DFT results

Crystal	Symmetry	Functional	Remark	Energy of formation [eV per atom]
BaPd2P2	P4/mmm	AM05	doubtful: it includes the strain energy of another functional's geometry	-0.83
Hf2Zr2CN2	R3m	PBEsol	-	-1.40